First-principles data

Q: What does rev-vdW-DF2//r2SCAN+rVV10 give for the etch step CHF3(g) → CHF2 (on 1 O and 2 Sr) + F (on 4 Sr and 1 Ti) (CHF3 breaking its C-F bond) on bare tetragonal SrTiO3(001), SrO-ended (1.21 nm² cell) (remark: not checked against measurements)?
A: The energy change from the separated reactants to the product is -3.04 eV.